Calculated properties

* low-density amorphous structure of InGaZnO₄ at 5.24 grams per cubic centimetre, In atom (bonded to 6 O; 3.51 Å from the defect) at interstitial H (charge +1; as a hydroxyl; nearest metals Ga at 2.3 Å, Zn at 2.6 Å, Zn at 2.8 Å, Ga at 3.3 Å and In at 3.5 Å): r²SCAN (remark: not checked against measurements; a learned potential made the glass; without the cell's charged background, about 0.2 eV higher per unit of positive charge; with the core hole its sign may differ) initial-state ΔBE(In 1s) vs. the In mean in the defect-free film 0.06 eV, In 1s binding energy shift without final-state effects, relative to the same atom in the absence of the defect 0.28 eV
* Al(CH₂CHCH₂)I₂* on Al/Rh-terminated RhAl(110): RPBE//rev-vdW-DF2 (remark: the same calculation in rev-vdW-DF2 missed its lab check on binding energies; some starts fell apart, so it may be short-lived) adsorption free energy in the harmonic approximation at 200 °C and 10 Pa -0.29 eV, adsorption free energy in the harmonic approximation at 300 °C and 10 Pa 0.02 eV, adsorption free energy in the harmonic approximation at 400 °C and 10 Pa 0.32 eV
* gaseous As(vinyl), name: vinylarsenic: ωB97M-V//ωB97X-D3(BJ) (remark: not checked against measurements) vertical IE 8.26 eV, adiabatic IE 8.19 eV, vertical electron affinity 0.95 eV, adiabatic electron affinity 1.03 eV, vertical electron detachment energy of the anion 1.04 eV
* the gas-phase dissociation Cr(acac)2⁻ → Cr(acac) + acac⁻, acac: acetylacetonato: ωB97M-V//ωB97X-D3(BJ) (remark: not checked against measurements; spin-contaminated) energy of dissociation at 0 K 2.76 eV
* amorphous SiO₂ with 4.1 OH/nm², reaction O-[C4H12NSi]* + Hf(MeCp)2Me(OMe) → O-Hf(MeCp)2(OMe)* + [C4H12NSi]Me (Hf(MeCp)2Me(OMe) = methoxo(methyl)bis(methylcyclopentadienyl)hafnium) at a full inhibitor layer of bis(dimethylamino)dimethylsilane (bound by SiMe2(NMe2)2 + H* → SiC4H12N* + C2H7N; 2.1 per nm²), less one molecule per cell,, 1.45 nm² supercell, gas pressure 10 Pa: transition-state theory on ωB97M-V//r²SCAN+rVV10 (remark: not checked against measurements; a higher saddle may lie on the way; from a constrained structure, not a true saddle; one patch of a glass that a learned potential made; the reference layer relaxed to a lower form; the slab has a lower form; with estimated vibrations) log10 of the net rate per site in s⁻¹ at 150 °C, ignoring competing reactions -27.2, log10 of the net rate per site in s⁻¹ at 250 °C, ignoring competing reactions -22.7, log10 of the net rate per site in s⁻¹ at 350 °C, ignoring competing reactions -19.7
* gaseous RuEt(CO), name: carbonyl(ethyl)ruthenium: CCSD(T)//ωB97X-D3(BJ) (remark: not checked against measurements) vertical IE 7.34 eV, vertical electron affinity 1.05 eV
* phosphosilicate glass with one P to eight Si (modelled as Si32P4O74), reaction P-O + H2 → P-H + H-O of one molecule with one P-O bond, at one 1.55 Å bond picked as typical, with the attacked P bonded to 4 O, and the leaving O to 1 P and 1 Si at an angle of 145° to the bond: r²SCAN+rVV10 (remark: this method missed its lab check on reaction energies; the glass is a bond-switching model) ΔG of reaction at 25 °C, 1 bar per gas 0.98 eV, ΔG of reaction at 400 °C, 1 bar per gas 1.45 eV, ΔG of reaction at 900 °C, 1 bar per gas 2.07 eV
* SiHCl3 adsorbed on amorphous Al2O3 with 7.2 OH per nm², coverage 0.90 per nm², intact: HSE06-D3//r²SCAN+rVV10 (remark: not checked against measurements; one small patch, and a learned potential made the glass; the surface is metastable, as it has a lower form; at best metastable, as a reacted form is lower in r2SCAN+rVV10; a bond of the surface opens) adsorption energy (negative if bound) -1.19 eV
* the gas-phase dissociative electron attachment e⁻ + HiPr-fmd → iPr-fmd + H⁻, parent molecule: N,N'-diisopropylformamidine: ωB97M-V//ωB97X-D3(BJ) (remark: not checked against measurements) thermochemical threshold Eth(0 K) 3.32 eV
* bare Ru(0001) slab, O atom (in C4CrO4; bonded to C; one of 2 alike) of reacted Cr(CO)6 (split into C4CrO4 (on Ru) and 2 × CO (on Ru)), adsorbate coverage of 0.99 per nm²: RPBE ΔSCF on r²SCAN+rVV10 geometries (remark: its lab check passed, but had no case like this; other products may be lower; a charge-transfer final state, so the main line may lie higher) Fermi-referenced O 1s XPS binding energy calibrated to a single measured peak 531.75 eV
* transition state in the aqueous cleavage of the Si-O bond of Si(CH3)3-OH (a cluster model of a low-k organosilicate) by H3PO4, 3 further explicit waters, etchant at 1 mol/L, direct path with no adduct; at this point: Si-O forms and Si-O breaks: ωB97M-V/SMD//B3LYP-D4 (remark: a structure keeps a stray imaginary mode) Wiberg index of the scissile Si–O bond to the leaving group 0.46, net atomic charge of the silicon centre from intrinsic atomic orbitals 1.52 e, charge of the departing O atom in the intrinsic atomic orbital basis -0.71 e, Wiberg bond order of the Si–O bond being formed 0.18
* anatase TiO2 (I41/amd), Sn on Ti's site, charge +1, spin 1/2, about C2v symmetry, nucleus: O with 2 Ti at 2.13 Å and 1 Sn at 2.19 Å, with the most spin: HSE ¹⁷O A-tensor eigenvalue of smallest magnitude 78.3 MHz, ¹⁷O principal hyperfine coupling constant (middle by magnitude) 79.3 MHz, principal component of A(¹⁷O) with the largest absolute value -307 MHz, core-polarisation term of the isotropic ¹⁷O HFCC 111 MHz
* C at the coincidence-site interface joining Mo(110) to TiN(001), 1 solute per 0.84 nm², 12:10 surface unit cell match, twist angle 26.2°, TiN strain -1.9% and -4.1%: GGA-PBEsol (remark: the same calculation in r2SCAN missed its lab check; an idealized interface, with no sites tried inside the TiN; the fracture surfaces are metastable) ΔW_sep per solute atom (Rice-Wang), solute on the Mo fracture surface, negative for embrittlement 0.36 eV
* an isolated pair of neutral Ne and Nb atoms, lowest electronic state found, spin-unrestricted: scalar-relativistic r²SCAN ⟨S²⟩ at 0.2 Å 0.75, ⟨S²⟩ at 0.25 Å 0.75, ⟨S²⟩ at 0.3 Å 0.75, ⟨S²⟩ at 0.35 Å 0.75, ⟨S²⟩ at 0.4 Å 0.75, ⟨S²⟩ at 0.45 Å 0.75
* Rh self-diffusion along the coincidence interface of Rh(111) with bcc Ta(110), near-coincidence match 6:5, rotated through 19.5°, Ta layer strained in plane by -0.4% and -2.4%: GGA-PBEsol (remark: the same calculation in r2SCAN missed its lab check; an idealized interface; metastable, as the host can rebuild around the defect; the defect probably lies lower away from the interface) energy barrier for migration of rhodium self-interstitials parallel to [-101] 0.70 eV, energy barrier for migration of rhodium self-interstitials parallel to [1-21] 0.70 eV
* Si–Ge bond cleavage in Si(GeH₃)(OH)₂-GeH₃ (SiGe cluster model) by HF₂⁻ and NH₄⁺ in aqueous solution, associative route in 1 M pre-associated etchant with 3 extra explicit solvent waters: ωB97M-V/C-PCM//B3LYP-D4 (remark: this method missed its lab check) Gibbs free energy of the product complex relative to the separated reactants at 25 °C -82.5 kJ/mol
* (OH + H)/Si₀.₅Ge₀.₅(100) (one Si–OH and one Ge–H per dimer, alternate sides of the row), etch step (*Ge)(*GeH)(*Si)Si(OH) + HF(g) → (*Ge)(*Si)SiF(OH) + *GeH2 (HF breaking the Si-Ge dimer bond), target Si bound before the step to O at 1.66 Å, another Si at 2.36 Å and two Ge neighbours at 2.40 and 2.46 Å, 2.46 Å bond severed, in-plane cell area 1.22 nm²: transition-state theory on HSE06-D3(BJ)//r²SCAN+rVV10 with a ωB97M-V cluster correction (remark: r2SCAN+rVV10 missed its lab check on barriers; one random arrangement of the alloy) log10 of the forward rate per vacant site (s⁻¹) from the gas at a reactant partial pressure of 1 Torr and 25 °C -15.7, log10 of the forward rate per vacant site (s⁻¹) from the gas at a reactant partial pressure of 1 Torr and 250 °C -7.8, log10 of the forward rate per vacant site (s⁻¹) from the gas at a reactant partial pressure of 1 Torr and 600 °C -3.5, log₁₀ of the surface reaction rate constant k (s⁻¹) from the adsorbed state at 25 °C -14.5, log₁₀ of the surface reaction rate constant k (s⁻¹) from the adsorbed state at 250 °C -2.7, log₁₀ of the surface reaction rate constant k (s⁻¹) from the adsorbed state at 600 °C 3.5
* P-4m2 Si₃Ge with 1.9×10²⁰ B atoms/cm³ occupying 1.56% of the Ge positions, ordered-alloy model without spin-orbit coupling, periodic arrangement of neutral dopant atoms, undoped bulk r2SCAN cell dimensions: LAK on r²SCAN geometries (remark: not checked against measurements) energy difference between the valence band edge and the Fermi level (Ev − EF) 0.118 eV, εc − εF 1.046 eV
* gaseous Ga(OEt)2, name: diethoxogallium: ωB97X-D3(BJ) q_Hirshfeld(Ga) 0.44 e, Hirshfeld charge on each ethoxo ligand -0.22 e, Hirshfeld Nα − Nβ for the Ga atom 0.68, Hirshfeld spin population on each ethoxo ligand 0.16
* CCCC* + C2* formation from open-chain C6* on the Mo(110) slab, chain-C6: a chain of bare carbon atoms: harmonic transition-state theory on rev-vdW-DF2 (remark: this method missed its lab check on barriers) 200 °C forward rate constant, log10(k/s⁻¹) 6.9, 300 °C forward rate constant, log10(k/s⁻¹) 8.0, 400 °C forward rate constant, log10(k/s⁻¹) 8.9, log10 kb (s⁻¹ per site, unit coverages) at 300 °C 0.1
* amorphous In-Ga mixed oxide with a molar In-to-Ga ratio of 1:1, Ga atom (bonded to 4 O; 3.94 Å from the defect) at an O vacancy (charge 0; the missing O was bonded to 1 In and 2 Ga; nearest metals Ga at 1.5 Å, Ga at 1.6 Å, In at 2.3 Å, In at 3.5 Å and Ga at 3.6 Å): r²SCAN (remark: not checked against measurements; a learned potential made the glass; includes a lasting rearrangement of the glass; with the core hole its sign may differ) initial-state ΔBE(Ga 1s) vs. the Ga mean in the defect-free film 0.14 eV, Ga 1s binding energy shift without final-state effects, relative to the same atom in the absence of the defect 0.10 eV
* undercoordinated C site (three Si neighbors, one dangling bond) to which F has been added near the boundary between Al₂O₃ and 4H-SiC(0001), in the 4H-SiC, 1.0 Å away from interface 2 with Al₂O₃, C face (000-1): r²SCAN (remark: one site in one model; the site was built around H, so may be tight; a lower structure may be missing; not checked against measurements) binding energy (positive if bound) relative to interstitial F 4.8 Å into the 4H-SiC (Fermi level at the VBM of 4H-SiC) 4.37 eV
* 2H-tungsten disulfide (#194), H in an interstitial position complexed with C replacing S, 2H polytype, lattice parameters from experiment, C3v defect in the -1 charge state: r²SCAN bond length r(H–C) in the defect centre 1.089 Å, net spin magnetic moment 0 μB
* W(110) (clean surface), reaction HfCp2Me2 → Hf(C5H5)2Me* + Me* (HfCp2Me2 = bis(cyclopentadienyl)dimethylhafnium) at a full inhibitor layer of trimethoxy(propyl)silane (bound by Si(nPr)(OMe)3 → SiC5H13O2* + CH2O* + ½ H2; 2.0 per nm²), 1.48 nm² supercell, gas pressure 10 Pa: transition-state theory on rev-vdW-DF2//r²SCAN+rVV10 (remark: not checked against measurements; a product has no bond to the surface, and might desorb; an unconfirmed saddle; the inhibitors move aside, over an unknown barrier; the product can fall back, so it assumes a further step that takes 1 s; with estimated vibrations) log10 of the net rate per site in s⁻¹ at 150 °C, ignoring competing reactions -15.5, log10 of the net rate per site in s⁻¹ at 250 °C, ignoring competing reactions -15.3, log10 of the net rate per site in s⁻¹ at 350 °C, ignoring competing reactions -15.4